Computed values

When MoOCl4 adsorbed on a full inhibitor layer of (dimethylamino)trimethylsilane (bound by SiMe3(NMe2) + H* → SiC3H9* + C2H7N; 2.7 per nm²), less one molecule per cell, on a-Al2O3 slab with 7.2 surface OH per nm² (1.11 nm² cell, gas at 10 Pa) is calculated with transition-state theory on r2SCAN+rVV10 (remark: not checked against measurements; one patch of a glass that a learned potential made; the slab has a lower form; with estimated vibrations), the log10 of the equilibrium fractional coverage by the intact molecule, ignoring reactions (400 °C) is -7.3.

We ran transition-state theory on r2SCAN+rVV10 (no better than guessing on published processes) on the initial uptake of tricarbonyl(trimethylenemethane)ruthenium after the inhibitor 3-hexyne (100 Pa; a layer with a one-molecule gap in each cell wherever it stays) on clean Ru(0001) slab versus a β-Si3N4(0001) slab with mixed termination (6.0 OH + 6.0 NH per nm²) (precursor at 10 Pa) (remark: this method missed its lab check on sticking probabilities; first steps on ideal surfaces, not a film's selectivity; the slab has a lower form; this approach missed its lab check on selectivity; uptake on Ru(0001) is rough; uptake on hydroxylated Si3N4 may be too low) and found that its log10 of the uptake rate on Ru(0001) over that on hydroxylated Si3N4 (150 °C) is 2.3 and its log10 of the uptake rate on Ru(0001) over that on hydroxylated Si3N4 (250 °C) is 2.7.

When the gas-phase dissociative electron attachment e⁻ + n-C3F7OCF=CF2 → CF2OCFCF2⁻ + C2F5 (parent molecule: perfluoro(propyl vinyl ether)) is calculated with PBE0-D3(BJ)//ωB97X-D3(BJ) (remark: not checked against measurements), the thermochemical threshold energy at 0 K is 1.66 eV.

We ran rev-vdW-DF2 on a pseudomorphic Nb overlayer on Au(100) (remark: the same calculation in r2SCAN+rVV10 missed its lab check on wetting; the program warned about an electronic state) and found that its binding energy per atom of the first monolayer against free atoms (positive if bound) is 6.47 eV.